Computed values

In<sub>5</sub>P<sub>4</sub>As (R3m), +1.5% biaxial strain in the (0001) plane by DFT (PBE) => strain energy per atom 4.503 meV atom⁻¹, ⟨σ<sub>∥</sub>⟩ (tension positive) 1.738 GPa
Cd<sub>3</sub>ZnS<sub>4</sub> (P-43m), -0.5% biaxial strain in the (001) plane by Stillinger-Weber (force field) => strain energy per atom 0.403 meV atom⁻¹, ⟨σ<sub>∥</sub>⟩ (tension positive) -0.567 GPa
spinel cobalt(II,III) oxide, +4.5% biaxial strain in the (001) plane by DFT (PBE) (remark: doubtful) => strain energy per atom 15.60 meV atom⁻¹, ⟨σ<sub>∥</sub>⟩ (tension positive) 6.815 GPa
SnSiGe<sub>2</sub> (Pmm2), -3% biaxial strain in the (010) plane, other dimensions held by DFT (r2SCAN) => strain energy per atom 26.18 meV atom⁻¹, ⟨σ<sub>∥</sub>⟩ (tension positive) -5.760 GPa
TaNbC<sub>2</sub> (P-6), -0.8% biaxial strain in the (0001) plane by CHGNet 0.3.0 (machine-learned potential) => strain energy per atom 2.325 meV atom⁻¹, ⟨σ<sub>∥</sub>⟩ (tension positive) -4.046 GPa
InAlNSb (R3m), -2.25% uniaxial strain along [1-100], other dimensions held by DFT (PBE) (remark: doubtful) => strain energy per atom 2.822 meV atom⁻¹
B2 ScRu, +3% biaxial strain in the (111) plane by PET-OMAD-S (machine-learned potential) => strain energy per atom 15.21 meV atom⁻¹, ⟨σ<sub>∥</sub>⟩ (tension positive) 5.153 GPa
AgIn (P4/mmm), +1% biaxial strain in the (100) plane, other dimensions held by PET-OMat-S (machine-learned potential) => strain energy per atom 1.443 meV atom⁻¹, ⟨σ<sub>∥</sub>⟩ (tension positive) 1.068 GPa
monoclinic zirconia (P2<sub>1</sub>/c), +1% uniaxial strain along [001] by rigid-ion Morse (force field) => strain energy per atom 0.575 meV atom⁻¹, σ (uniaxial, tension positive) 1.458 GPa
silicon dicarbide (P-3m1), -0.5% biaxial strain in the (0001) plane by non-SCC DFTB (tight binding) => strain energy per atom 0.865 meV atom⁻¹, ⟨σ<sub>∥</sub>⟩ (tension positive) -3.003 GPa
In<sub>4</sub>AlP<sub>3</sub>As<sub>2</sub> (R3m), -2.4% biaxial strain in the (0001) plane, other dimensions held by GFN1-xTB (tight binding) => strain energy per atom 14.42 meV atom⁻¹, ⟨σ<sub>∥</sub>⟩ (tension positive) -3.956 GPa
Mg<sub>2</sub>PBr (R3m), -3% biaxial strain in the (11-20) plane by DFT (PBEsol) => strain energy per atom 7.006 meV atom⁻¹, ⟨σ<sub>∥</sub>⟩ (tension positive) -1.328 GPa
zinc-blende indium arsenide (F-43m), +1.5% uniaxial strain along [111] by PET-OMat-S+D3(BJ) (machine-learned potential) => strain energy per atom 1.662 meV atom⁻¹, σ (uniaxial, tension positive) 1.266 GPa
rock-salt titanium nitride, -1.2% uniaxial strain along [111] by MEAM (force field) => strain energy per atom 1.631 meV atom⁻¹, σ (uniaxial, tension positive) -4.514 GPa
Pb<sub>2</sub>AlNbO<sub>6</sub> (P4/mmm), +1% uniaxial strain along [110] by DFT (PBE) => strain energy per atom 0.932 meV atom⁻¹, σ (uniaxial, tension positive) 2.437 GPa
ruthenium tetroxide (C2/c), +1.6% uniaxial strain along [001], other dimensions held by r2SCAN+D3(BJ) => strain energy per atom -0.010 meV atom⁻¹, σ (uniaxial, tension positive) 0.447 GPa